Calculated properties

aqueous cleavage of the Sn-O bond of Sn(CH3)(OH)2-OSn(OH)2CH3 (a cluster model of a tin-oxo resist) by HF2⁻, extra explicit waters: 3, etchant: 1 M, path: new group binds to the metal first
functional: LC-ωPBE-D3(BJ)/SMD//B3LYP-D4
remark: this method missed its lab check; the change with temperature is unreliable; the metal has fewer neighbors than in many solids, so may react far more easily than its film; the metal may hold too few waters; ωB97M-V's barriers on metals are below measured ones; forms with a further bridge, which can be much lower, were left out
log10 of the Eyring rate per bond in s⁻¹ (80 °C, 1 mol/L of etchant): 8.7

amorphous phase of In-Ga-Zn-O with 2:1:2 cation stoichiometry, O atom (bonded to 2 In and 2 Zn; 3.09 Å from the defect) at an O vacancy holding two H (charge +2; as one H on metal and a hydroxyl; the missing O was bonded to 2 In and 2 Zn; nearest metals In at 2.2 Å, In at 2.6 Å, Zn at 2.7 Å, Zn at 3.0 Å and In at 3.8 Å)
functional: HSE06 on r2SCAN geometries
remark: such values missed their lab check; a learned potential made the glass; the structure isn't a minimum in HSE06
quadrupole coupling C_Q of ¹⁷O: 2.40 MHz

amorphous-phase InGaZnO4, O atom (neighbours In at 2.07 Å (which has 6 O), In at 2.12 Å (6 O), In at 2.21 Å (6 O)), undefected host, quenched structure no. 6, broadening width 1 eV, energies corrected to reproduce the experimental peak in ZnO
functional: LAK with a full core hole on r2SCAN geometries
remark: not checked against measurements; a learned potential made the glass
peak cross-section of the O K-edge absorption (1st of 2 peaks): 1.07 Mb
peak cross-section of the O K-edge absorption (2nd of 2 peaks): 0.75 Mb

peroxo defect of charge +2 arising from hole self-trapping in noncrystalline Ga-Zn oxide (Ga:Zn molar ratio 1:1), within a few Å of an O site at E_V, initial d(O–Zn) = 1.89, 1.90, 1.91 Å
functional: HISS
remark: a learned potential made the glass; not checked against measurements, and a related check on crystals missed; one site in one model
transition level below conduction band (+2/0): 2.86 eV
transition level above valence band (+2/0): 0.90 eV